Simulation summary

non-crystalline HfO2 with 6.7 surface OH groups per square nanometer, reaction [C4H10N]* + HfCl4 → Cl* + [C4H10N]HfCl3 at a full inhibitor layer of butylamine (bound by BuNH2 + OH* → C4H10N* + H2O; 4.2 per nm²), less one molecule per cell,, 1.19 nm² of surface per supercell by r2SCAN+rVV10 (remark: not checked against measurements; one patch of a glass that a learned potential made) => ΔEr for non-interacting reactants going to non-interacting products -0.23 eV